Calculated properties

Crystal, Method, Remark, Exchange frequency per pathway with a surface atom at 100 °C [s⁻¹], Exchange frequency per pathway with a surface atom at 250 °C [s⁻¹], Exchange frequency per pathway with a surface atom at 400 °C [s⁻¹]
single W adatom on Cu(111) with Ge in a quarter of its top layer, transition-state theory on PBEsol, "not checked against measurements; the adatom is metastable, as it's lower once it enters or rearranges the surface; functionals disagree on its spin; the added element's arrangement is assumed; the prefactor is assumed, and may be tenfold off; only a scale, as the barrier is under 3 kT", 6.1e+11, 1.8e+12, 3.4e+12